| Compound | Space group | Case | Theory | Remark | Result |
|---|---|---|---|---|---|
| Ni$_{6}$BSn$_{2}$ | Fm$\bar{3}$m | neutral B$_{Ni}$ defect, supercell size: 36 atoms | LDA | - | N(E) within ~0.4 eV of E$_{F}$ 0.580 states/eV per atom |
| Au$_{5}$In$_{6}$Sb$_{4}$ | P1 | Cd$_{In}$ defect (site 5 of 6), 1 out of 12 | r2SCAN | - | N(E) within ~0.4 eV of E$_{F}$ 0.353 states/eV per atom |
| FeCoAs | P$\bar{6}$2m | Mn$_{Fe}$ defect, 1 out of 9 | r2SCAN | - | N(E) within ~0.4 eV of E$_{F}$ 0.646 states/eV per atom; spin polarisation in the vicinity of the Fermi level -31.12 %; total spin moment per cell 27 Bohr magnetons; max. atomic spin moment m$_{s}$ 3.604 Bohr magnetons |
| TaWMo$_{2}$P$_{4}$ | P3m1 | C$_{P}$ defect (next to 3 Mo and 3 Ta), 1 out of 16 | r2SCAN+SOC | - | N(E) within ~0.4 eV of E$_{F}$ 0.370 states/eV per atom |
| Ba2Pt3AuGa4 | P-4m2 | Ir substituting for Pt (4-fold site), 1 in 12 | PBEsol | - | N(E) within ~0.4 eV of E$_{F}$ 0.552 states/eV per atom |
| AgCuZnGeTe4 | I-4 | Cd substituting for Ag, 20% Cd | r2SCAN+SOC | - | N(E) within ~0.4 eV of E$_{F}$ 0.186 states/eV per atom |
| HfV$_{3}$C$_{4}$ | R$\bar{3}$m | neutral Hf$_{V}$ defect (site 1 of 2), supercell size: 32 atoms | PBEsol | - | N(E) within ~0.4 eV of E$_{F}$ 0.412 states/eV per atom |
| HfNb$_{2}$Al$_{2}$ | P4/mbm | - | LDA | - | N(E) within ~0.4 eV of E$_{F}$ 0.677 states/eV per atom |
| Au$_{7}$AgIn$_{2}$Sb$_{2}$ | C2/m | - | vdW-DF-cx | - | N(E) within ~0.4 eV of E$_{F}$ 0.404 states/eV per atom |
| tantalum disilicide | P3$_{1}$12 | Co$_{Ta}$ defect, 1 out of 9 | HSE06 | - | N(E) within ~0.4 eV of E$_{F}$ 0.236 states/eV per atom |
| Ta$_{3}$Ru$_{2}$Al | P4/mmm | - | r2SCAN | - | N(E) within ~0.4 eV of E$_{F}$ 0.642 states/eV per atom |
| Sr$_{2}$Ca$_{4}$La | P3m1 | neutral Sr$_{La}$ defect, supercell size: 28 atoms | MGGAC | - | N(E) within ~0.4 eV of E$_{F}$ 1.124 states/eV per atom |
| HfSnS2Te2 | P3m1 | neutral Sn vacancy (next to 6 S), 36-atom cell | HISS | - | N(E) within ~0.4 eV of E$_{F}$ 0.448 states/eV per atom |
| TaNbAgS$_{4}$ | - | neutral V$_{Ta}$ defect in a sheet, supercell size: 28 atoms | PBEsol | - | N(E) within ~0.4 eV of E$_{F}$ 0.416 states/eV per atom |
| TiCu$_{2}$Al | P2/m | neutral Al$_{Cu}$ defect (next to 4 Al, 6 Cu and 2 Ti), supercell size: 36 atoms | HSE06 | - | N(E) within ~0.4 eV of E$_{F}$ 0.560 states/eV per atom |
| ZnAl | P4/mmm | Cu$_{Zn}$ defect, 1 out of 16 | r2SCAN | - | N(E) within ~0.4 eV of E$_{F}$ 0.294 states/eV per atom |
| MgSc$_{3}$N | P1 | S$_{N}$ defect (site 2 of 2), 1 out of 6 | HSEsol | - | N(E) within ~0.4 eV of E$_{F}$ 0.574 states/eV per atom |
| HfTiMo2N2 | Pm | neutral Mo vacancy (site 1 of 2), 24-atom cell | PBEsol | doubtful: the average over energy may be far from the value at the Fermi level itself, and can even change the other way | N(E) within ~0.4 eV of E$_{F}$ 0.502 states/eV per atom |
| LaTa2Ir2 | I4/mmm | Ni substituting for Ir, 10% Ni | PBEsol | - | N(E) within ~0.4 eV of E$_{F}$ 0.686 states/eV per atom |
| Pt$_{5}$AlSi | P4/mmm | Ga$_{Al}$ defect, 1 out of 4 | r2SCAN | - | N(E) within ~0.4 eV of E$_{F}$ 0.428 states/eV per atom |
| BaAg$_{3}$In$_{4}$ | P4/mmm | Rb$_{Ba}$ defect, 1 out of 4 | PBEsol | - | N(E) within ~0.4 eV of E$_{F}$ 0.420 states/eV per atom |
| ruthenium(IV) oxide | P4$_{2}$/mnm | Zr$_{Ru}$ defect, 1 out of 8 | r2SCAN | - | N(E) within ~0.4 eV of E$_{F}$ 0.590 states/eV per atom |
| Nb$_{3}$MoS$_{7}$Se | R3m | neutral V$_{S}$ defect (site 4 of 7), supercell size: 36 atoms | LDA | - | N(E) within ~0.4 eV of E$_{F}$ 0.522 states/eV per atom |
| Co$_{3}$AlSi$_{5}$ | P$\bar{1}$ | neutral V$_{Al}$ defect, supercell size: 36 atoms | r2SCAN | - | N(E) within ~0.4 eV of E$_{F}$ 0.483 states/eV per atom |